DFT results

[HISS] an O vacancy near the interface of orthorhombic Hf0.5Zr0.5O2(100) on amorphous SiO2, 3.0 Å into the amorphous SiO2 from interface 1, at a site bonded to 2 Si (remark: one site in one model; a metastable level in HSE06; the same calculation in HSE06 missed its lab check): thermodynamic transition level (+2/+1) with respect to the valence band maximum of orthorhombic Hf0.5Zr0.5O2 = 3.49 eV, thermodynamic transition level (+1/0) with respect to the valence band maximum of orthorhombic Hf0.5Zr0.5O2 = 2.50 eV